Within RPBE on r²SCAN+rVV10 geometries, one Re atom on a free-standing octahedral (1T) PtS2 monolayer missing one S atom from the upper face and a nearest S atom from the lower face (remark: not checked against measurements; may not be converged; the empty opening is metastable; a lower state that displaces an atom of the sheet isn't counted) is found to have a through-plane migration barrier across the sheet from the deepest site of 1.39 eV.
Within RPBE on r²SCAN+rVV10 geometries, one Pb atom on free-standing monolayer 1H-MoTe2 with one Mo vacancy (remark: not checked against measurements; leaving the opening costs more) is found to have a through-plane migration barrier across the sheet from the deepest site of 1.48 eV.
Within rev-vdW-DF2 on r²SCAN+rVV10 geometries, one Re atom on free-standing monolayer 1H-MoS2 with Nb in place of one Mo (remark: not checked against measurements; assumes that the spin changes freely; a lower state that displaces an atom of the sheet isn't counted) is found to have a through-plane migration barrier across the sheet from the deepest site of 2.83 eV.